DFT results

Calculations on substitutional O on the C site (OC) (site 2 of 3) in Hf2Ta3C5 (hafnium tantalum carbide) (space group R-3m, #166) (doped with 20% oxygen) with DFT-LDA yield a density of states within about 0.4 eV of the Fermi energy of 0.363 states/eV per atom.
Calculations on substitutional Sn on the vanadium site (Sn_{V}) in SbSe4V (space group P-6m2, #187) (at a (0001) biaxial strain of +2% (ordered structure's axes), site fraction 1/4) with GGA-PBE yield a density of states within about 0.4 eV of the Fermi energy of 0.543 states/eV per atom, a DOS spin polarization near E_F of 13.54 % and a maximum site-projected spin moment of 1.526 μ_B.
Calculations on substitutional Zr on the Hf site (ZrHf) in D023 Al3Hf (doped with 25% zirconium) with rSCAN yield a density of states within about 0.4 eV of the Fermi energy of 0.272 states/eV per atom.
With r²SCAN, we obtain for the neutral Ni vacancy (VNi) in Co-Ni compound CoNi (space group R-3m, #166) (32-atom host supercell) a density of states within about 0.4 eV of the Fermi energy of 1.015 states/eV per atom, a DOS spin polarization near E_F of -75.22 %, a net magnetic moment of the simulation cell (spin only) of 40.17 μ_B and a maximum site-projected spin moment of 1.950 μ_B.
Calculations on P substituting for As in NiAsSe (space group P213) (1 in 8) with r²SCAN yield a density of states within about 0.4 eV of the Fermi energy of 0.482 states/eV per atom.
With GGA-PBEsol, we obtain for PdTe2 (palladium telluride) (space group P-3m1, #164) (biaxially strained by +0.8% in the (0001) plane) a density of states within about 0.4 eV of the Fermi energy of 0.430 states/eV per atom.
Calculations on substitutional Cd on the Sn site (CdSn) (5-fold site) in Na-Sn compound NaSn5 (space group P-42_1m, #113) (doped with 10% cadmium) with DFT-LDA yield a density of states within about 0.4 eV of the Fermi energy of 0.452 states/eV per atom.
Calculations on MgBi (space group P-6m2) (under +1% of biaxial strain in the (0001) plane) with GGA-PBE yield a density of states within about 0.4 eV of the Fermi energy of 0.507 states/eV per atom.
Calculations on Ti2TaPd3Ge3 (titanium tantalum palladium germanide) (space group Amm2, #38) with r²SCAN yield a density of states within about 0.4 eV of the Fermi energy of 0.524 states/eV per atom.
Calculations on Se5Te3 (space group Pm-3m, #221) with LAK yield a density of states within about 0.4 eV of the Fermi energy of 0.557 states/eV per atom.
Calculations on Zr2CN (space group R-3m) with PBE+SOC yield a density of states within about 0.4 eV of the Fermi energy of 0.254 states/eV per atom.
Calculations on a neutral Ge interstitial in Ge7C (space group P-3m1) (48-atom cell) with GGA-PBE yield a density of states within about 0.4 eV of the Fermi energy of 0.145 states/eV per atom.
With optB88-vdW, we obtain for θ-Al2Cu (space group I4/mcm, #140) a density of states within about 0.4 eV of the Fermi energy of 0.350 states/eV per atom.
Calculations on a neutral Te-on-Pt antisite defect (TePt) in PtTe2 (platinum telluride) (space group P-3m1, #164) (27-atom host supercell) with r²SCAN+D3(BJ) yield a density of states within about 0.4 eV of the Fermi energy of 0.399 states/eV per atom.
Calculations on substitutional P on the C site (PC) in TiC (titanium carbide) (space group P6_3/mmc, #194) (substitution level 1/16) with optB88-vdW yield a density of states within about 0.4 eV of the Fermi energy of 0.194 states/eV per atom.
With TPSS, we obtain for a neutral Nb-on-Ta antisite defect (NbTa) in ordered Ta0.25Nb0.75N (space group Pmm2, #25) (32-atom host supercell) a density of states within about 0.4 eV of the Fermi energy of 0.199 states/eV per atom.
Calculations on the Fe-Au compound Fe3Au5 (space group P2/m, #10) with GGA-PBEsol yield a density of states within about 0.4 eV of the Fermi energy of 0.718 states/eV per atom, a DOS spin polarization near E_F of -61.93 % and a maximum site-projected spin moment of 2.945 μ_B.
With DFT-LDA, we obtain for the Li-Pt-Pd-Ga compound Li4PtPdGa2 (space group R3m, #160) a density of states within about 0.4 eV of the Fermi energy of 0.328 states/eV per atom.
Calculations on ZrTi2N3 (space group P-3m1) with revPBE yield a density of states within about 0.4 eV of the Fermi energy of 0.378 states/eV per atom.
With DFT-LDA, we obtain for substitutional Sb on the P site (SbP) in MoP (molybdenum phosphide) (space group P3m1, #156) (substitution level 1/18) a density of states within about 0.4 eV of the Fermi energy of 0.392 states/eV per atom.
With r²SCAN, we obtain for Sn4S5Te3 (space group Cm) a density of states within about 0.4 eV of the Fermi energy of 0.202 states/eV per atom.
Calculations on Ca substituting for Ba in Ba3N (space group P63/mcm) (5.56% Ca) with PBE+D4 yield a density of states within about 0.4 eV of the Fermi energy of 0.879 states/eV per atom.
With GGA-PBE, we obtain for Mg6GaSb (space group Pmm2) a density of states within about 0.4 eV of the Fermi energy of 0.425 states/eV per atom.
With GGA-PBEsol, we obtain for the neutral Cu vacancy (VCu) (5-fold site) in Ba-Cu-Ga compound BaCu3Ga4 (space group P4/mmm, #123) (32-atom host supercell) a density of states within about 0.4 eV of the Fermi energy of 0.428 states/eV per atom.
Calculations on PtSeTe (space group P3m1) with r²SCAN+D3(BJ) yield a density of states within about 0.4 eV of the Fermi energy of 0.280 states/eV per atom.
With GGA-PBE, we obtain for substitutional Cd on the Sn site (CdSn) (site 2 of 2) in Ag-Zn-Sn compound Ag3Zn3Sn2 (space group Pmm2, #25) (substitution level 1/8) a density of states within about 0.4 eV of the Fermi energy of 0.313 states/eV per atom.
With DFT-LDA, we obtain for the neutral W vacancy (Vac_{W}) in S2Se2VW (space group P-6m2, #187) (24-atom host supercell) (remark: doubtful: the average over energy may be far from the value at the Fermi level itself, and can even change the other way) a density of states within about 0.4 eV of the Fermi energy of 0.696 states/eV per atom.
Calculations on A15 GaNb3 with GGA-PBE yield a density of states within about 0.4 eV of the Fermi energy of 1.257 states/eV per atom.
Calculations on a neutral interstitial O atom (O_{i}) in CN2Nb2W (space group P3m1, #156) (24-atom host supercell) with GGA-PBEsol yield a density of states within about 0.4 eV of the Fermi energy of 0.193 states/eV per atom.
With GGA-PBE, we obtain for C substituting for Si (next to 1 Co, 6 Ni and 6 Si) in CoNi3Si4 (space group R3) (1 in 16) a density of states within about 0.4 eV of the Fermi energy of 0.360 states/eV per atom.
Calculations on MoReS2Te2 (space group Imm2, #44) with GGA-PBEsol yield a density of states within about 0.4 eV of the Fermi energy of 0.388 states/eV per atom.
With r²SCAN, we obtain for substitutional Ti on the Nb site (TiNb) in NbS4Sb (space group P-6m2, #187) (substitution level 1/4) a density of states within about 0.4 eV of the Fermi energy of 0.403 states/eV per atom, a DOS spin polarization near E_F of 5.40 %, a net magnetic moment of the simulation cell (spin only) of 2.373 μ_B and a maximum site-projected spin moment of 0.430 μ_B.